## tetragonal ordered InP0.5As0.5 (space group P-4m2), -1% uniaxial strain along [001]
PBEsol results
mean strain normal to the load axis: 0.364 %

## Al4TeSe2S, two-dimensional (2D) nanosheet, +4% uniaxial strain in its plane, at right angles to a shortest lattice vector, other dimensions held
PBEsol results
orientationally averaged effective hole mass (harmonic average): 0.238 m_e
strain energy E_s: 9.932 meV atom⁻¹
2D uniaxial stress σ (positive in tension): 2.590 N/m

## tetragonal Ga2Al2B3As7 (space group I-4m2)
r2SCAN+rVV10 results
mean atomic volume: 18.6 Å³/atom

## monoclinic V2TaNbO8 (space group C2/m), -1.5% biaxial strain in the (100) plane
PET-OMat-S (machine-learned potential) results
strain energy E_s: 4.572 meV atom⁻¹
⟨σ_∥⟩ (tension positive): -4.340 GPa